Compound	Case	Method	Remark	Result
Si0.5Ge0.5(100)-(2×1), with one Cl on each dimer atom	etch step (*Ge)2(*SiCl)GeCl → the surface without it + GeCl2(g) (GeCl2 leaving, with its neighbour's Cl), site Ge initially bonded to Cl (2.16 Å), Ge (2.44 Å), Ge (2.45 Å) and Si (2.47 Å), 1.22 nm² cell	HSE06-D3(BJ)//r2SCAN+rVV10	r2SCAN+rVV10 missed its lab check on barriers; for the first to leave a perfect terrace; no saddle was found; one random arrangement of the alloy	forward activation energy 4.97 eV
Si3N4 (amorphous, surface NH2: 4.3 nm⁻², surface NH: 4.3 nm⁻²)	etch step (*N)2(*NH)Si(OH) + H2O(g) → (*N)2Si(OH)2···*NH2 (H2O adding across the Si-N back bond (to *NH)), at the Si initially bonded to O (1.64 Å) and three N (1.71, 1.79 and 1.86 Å), 1.16 nm² cell	RPBE//r2SCAN+rVV10	r2SCAN+rVV10 missed its lab check on barriers; its edge-sharing tetrahedra may be unusually reactive; one patch of a glass that a learned potential made; one site of one small amorphous model; other bonds change too; the surface is metastable, as it has a lower form	energy barrier from the adsorbed reactants to the transition state 2.06 eV; transition-state energy relative to the separated reactants 1.83 eV; reverse barrier 2.45 eV
SiO2(101) surface (α-cristobalite) bearing 4.9 OH/nm² as single silanols	reaction O-V(NMe2)3* + H2O + H2O → O-V(NMe2)2(OH)* + HNMe2 + H2O (co-reactant's ligand exchange; following O-H* + V(NMe2)4 → O-V(NMe2)3* + HNMe2; the grafted V is bonded to one O of the surface), 1.63 nm² surface cell	HSE06-D3(BJ)//r2SCAN+rVV10	r2SCAN+rVV10 missed its lab check on barriers; the reference surface isn't in its lowest form; the reference surface relaxed to a lower form	activation barrier from the adsorbed state 0.48 eV; transition-state energy relative to the separated reactants -0.06 eV; backward barrier from the adsorbed products 0.91 eV; Ea,overall incl. desorption (largest energy increase from any state to a later one) 0.94 eV
hydroxylated monoclinic HfO2 (-111) with terminal and bridging OH densities of 2.3 and 2.3 nm⁻² respectively	reaction O-H* + Si3H8 → O-SiH2(SiH3)* + SiH4 (first ligand exchange), 1.31 nm² supercell	RPBE//r2SCAN+rVV10	r2SCAN+rVV10 missed its lab check on barriers	Ea (from the adsorbed state) 0.97 eV; transition-state energy relative to the separated reactants 1.27 eV; backward activation energy from the adsorbed product complex 1.52 eV; overall ΔE‡ including the desorption step (greatest rise from any state to any that follows it) 1.27 eV
otherwise H-passivated Ge(001)-2×1 surface	reaction Cl* + H* → HCl(g) (recombinative desorption) at facing atoms of two dimer rows (Ge-Cl and Ge-H), 2.56 nm² surface cell	HSE06-D3(BJ)//r2SCAN+rVV10	r2SCAN+rVV10 missed its lab check on barriers; a spin crossing wasn't calculated; a state with two lone dangling bonds may have a lower, spin-polarized form; no saddle was found	activation energy barrier (Ea) 2.43 eV
Si(100)-(2×1) with a monolayer of hydrogen (one H on every dimerized Si)	reaction Si-H* + AlMe3 → Si-Me* + AlHMe2 (ligand's swap with surface hydrogen), 1.18 nm² supercell	HSE06-D3(BJ)//r2SCAN+rVV10	not checked against measurements	Ea (from the adsorbed state) 0.92 eV; transition-state energy relative to the separated reactants 0.31 eV; backward activation energy from the adsorbed product complex 0.99 eV; overall ΔE‡ including the desorption step (greatest rise from any state to any that follows it) 0.92 eV
hydroxylated α-Al2O3(0001) surface bearing 15.3 bridging OH per nm²	reaction O-H* + (O)2GaMe* → (O)3Ga* + CH4 (later ligand exchange; following O-H* + GaMe3 → O-GaMe2* + CH4 and then O-H* + O-GaMe2* → (O)2GaMe* + CH4; the grafted Ga is bonded to two O and one OH of the surface), 1.37 nm² supercell	rev-vdW-DF2//r2SCAN+rVV10	r2SCAN+rVV10 missed its lab check on barriers	reaction barrier 1.57 eV; backward activation energy from the adsorbed product complex 1.22 eV
otherwise clean GaAs(110)	reaction PH3(g) + Cl* → PH2* + HCl(g) (exchange with a surface group; the molecule's H atom bonds to the surface group's Cl atom, and the rest of the molecule stays on the surface) at a surface Ga atom, a neighbouring As bears H, 1.35 nm² cell	HSE06-D3(BJ)//r2SCAN+rVV10	not checked against measurements; a lower path may exist; the barrier may be largely the molecule's release from another site	activation barrier from the adsorbed state 1.73 eV; transition-state energy relative to the separated reactants 0.53 eV; backward barrier from the adsorbed products 0.02 eV; Ea,overall incl. desorption (largest energy increase from any state to a later one) 2.14 eV